First-principles data

According to r2SCAN+D3(BJ), Pt1 S8 Sn1 Zr2 (C2/m) has an electron effective mass of 0.53 m_e.
At the LDA level, Cl4 Nb1 (C2/m) shows an electron effective mass of 2.05 m_e.
At the PBE level, ordered YSc0.5AlIn1.5N4 (Cmm2) (remark: doubtful: the gap is so narrow that the bands may be inverted) shows an electron effective mass of 0.06 m_e.
According to LDA, ordered ZrSn0.5Ge0.5SiN4 (Pm) has an electron effective mass of 0.68 m_e.
According to PBE, ordered Cd0.25Mg0.5Zn0.25Se (P-42m) has an electron effective mass of 0.14 m_e.
According to PBEsol, In1 K1 S2 (I-42d) has an electron effective mass of 0.31 m_e.
According to r²SCAN, Mg1 O3 Ti1 (C2/m) (remark: doubtful) has an electron effective mass of 5.26 m_e.
At the LDA level, Bi2 Cl2 S1 Se1 (Pmc2_1) shows an electron effective mass of 0.39 m_e.
At the SCAN level, MgAs2O6 (C2/m) shows an electron effective mass of 0.44 m_e.
At the PBE level, ZrGeSi4N8 (Pm) shows an electron effective mass of 0.69 m_e.
At the r2SCAN+rVV10 level, ordered Mg0.25Cd0.5Zn0.25O (Amm2) shows an electron effective mass of 0.20 m_e.
At the LDA level, ordered SnSe1.25S0.75 (Cm) (remark: doubtful: the gap is so narrow that the bands may be inverted) shows an electron effective mass of 0.31 m_e.
According to PBE, O2 Pb1 Zn1 (P4mm) (remark: doubtful) has an electron effective mass of 0.72 m_e.
At the rSCAN level, Br1 Cl3 K2 Pd1 (Amm2) shows an electron effective mass of 0.90 m_e.
At the r²SCAN level, ordered AcOBr0.25Cl0.75 (I4mm) shows an electron effective mass of 0.52 m_e.
According to LDA, Ge2 N4 Sn1 (P2_1/m) has an electron effective mass of 0.24 m_e.
According to LDA, Na3LiO2 (Pn-3m) has an electron effective mass of 0.38 m_e.
At the r²SCAN level, ordered Zn0.25Cd0.75Se0.5S0.25Te0.25 (Pm) shows an electron effective mass of 0.11 m_e.
At the LDA level, a free-standing 2D crystal of Mo1 S1 Se1 shows an electron effective mass of 0.49 m_e.
According to PBE+D3(BJ), a free-standing 2D crystal of rhombohedral MoS2 (2L) (remark: doubtful) has an electron effective mass of 0.76 m_e.
According to optB86b-vdW, Ge1 Hf1 N8 Si4 (Pm) has an electron effective mass of 0.95 m_e.
At the PBE+D3(BJ) level, a free-standing 2D crystal of S1 Se1 W1 (P-3m1) (thickness 1 layer) (remark: doubtful) shows an electron effective mass of 0.69 m_e.
At the PBEsol level, ordered TiNiSi0.25Ge0.75 (P-43m) shows an electron effective mass of 0.86 m_e.
According to r²SCAN, SnSiGe4C6 (Cm) has an electron effective mass of 0.32 m_e.